[r2SCAN+rVV10] triclinic C26H18Br4CuN4O2 in P-1: shortest N–Cu distance = 1.95 Å, shortest Cu–Br distance = 2.47 Å
[DFT (r2SCAN)] monoclinic Ca4LaO(BO3)3 in Cm: shortest B–O distance = 1.37 Å, shortest Ca–O distance = 2.30 Å, shortest La–O distance = 2.30 Å
[r2SCAN+rVV10] triclinic C10H15N5O6PbS2 in P-1: shortest C–S distance = 1.72 Å, shortest Pb–N distance = 2.43 Å
[r2SCAN+rVV10] C3H10ClNO3 in P212121: shortest H–O distance = 0.98 Å, shortest H–N distance = 1.03 Å, shortest C–H distance = 1.09 Å, shortest C–O distance = 1.21 Å, shortest H–Cl distance = 2.04 Å
[DFT (r2SCAN)] rhombohedral Mg12RhZn6 in R-3: shortest Rh–Zn distance = 2.68 Å, shortest Mg–Zn distance = 2.78 Å
[r2SCAN+rVV10] rhombohedral CsAmTe2 in R-3m: shortest Am–Te distance = 3.16 Å, shortest Cs–Te distance = 3.81 Å
[DFT (r2SCAN)] orthorhombic MgZn2Ga3 in Cmmm: shortest Zn–Ga distance = 2.78 Å, shortest Mg–Ga distance = 2.85 Å
[DFT (r2SCAN)] tetragonal CaSc2Au2 in P4/mbm: shortest Sc–Au distance = 2.91 Å, shortest Ca–Au distance = 3.11 Å
[r2SCAN+rVV10] Rb2LiGdI6 in Fm-3m: shortest Li–I distance = 2.91 Å, shortest Gd–I distance = 3.01 Å, shortest Rb–I distance = 4.19 Å
[DFT (r2SCAN)] orthorhombic IrPd3Ge2 in Ibam: shortest Pd–Ge distance = 2.40 Å, shortest Ir–Ge distance = 2.44 Å
[DFT (r2SCAN)] orthorhombic BaCaTaN3 in Cmcm: shortest Ta–N distance = 1.91 Å, shortest Ca–N distance = 2.35 Å, shortest Ba–N distance = 2.93 Å
[DFT (r2SCAN)] rhombohedral BiTa3(PO4)6 in R3: shortest P–O distance = 1.49 Å, shortest Ta–O distance = 1.95 Å, shortest Bi–O distance = 2.30 Å
[DFT (r2SCAN)] Ca2Cu4Al5 in Fmmm: shortest Cu–Al distance = 2.47 Å, shortest Ca–Cu distance = 3.05 Å
[r2SCAN+rVV10] orthorhombic Pb6O4(BO3)(NO3) in Pmmn: shortest N–O distance = 1.25 Å, shortest B–O distance = 1.37 Å, shortest Pb–O distance = 2.21 Å
[r2SCAN+rVV10] monoclinic Rb2SmHoTe4 in P2/m: shortest Ho–Te distance = 3.09 Å, shortest Sm–Te distance = 3.14 Å, shortest Rb–Te distance = 3.59 Å
[DFT (r2SCAN)] Y8PtIn2 in C2/m: shortest Y–Pt distance = 2.87 Å, shortest Y–In distance = 3.13 Å